Computed values

tin monosulfide (SnS), freestanding sheet, +1.5% biaxial strain in its plane; DFT-r2SCAN (remark: doubtful: it relaxed to a cell whose proportions differ from the given one's by over 8%); ionisation energy 5.1 eV
Bi4Sb2Se9, freestanding sheet; DFT-PBEsol; ionisation energy 5.6 eV
mercuric iodide (HgI2), freestanding sheet; DFT-r2SCAN; ionisation energy 6.5 eV
BiScSeTe2, freestanding sheet, +4.8% uniaxial strain along a shortest lattice vector; DFT-r2SCAN; ionisation energy 5.7 eV
HfZrTiSe6, freestanding sheet, +0.75% biaxial strain in its plane; DFT-PBEsol; ionisation energy 5.4 eV
ZrSn3S8, freestanding sheet, -1.2% biaxial strain in its plane; rSCAN; ionisation energy 7.0 eV
ordered Cd0.5Mg0.5Cl2, freestanding sheet, +3.2% biaxial strain in its plane; DFT-PBE; ionisation energy 8.0 eV
BiInSe3, sheet, +2.4% uniaxial strain in its plane, at right angles to a shortest lattice vector; HSE06@PBE; ionisation energy 6.1 eV
ordered In0.5Ga0.5Se, freestanding sheet; PBE0@PBE (remark: doubtful); ionisation energy 6.9 eV
indium monotelluride (InTe), freestanding sheet, -1% biaxial strain in its plane; DFT (LDA); ionisation energy 5.6 eV
Cd2SSe, sheet; DFT-PBE (remark: doubtful); ionisation energy 5.1 eV
SnSeS, freestanding sheet, +1.5% biaxial strain in its plane; DFT (LDA); ionisation energy 6.4 eV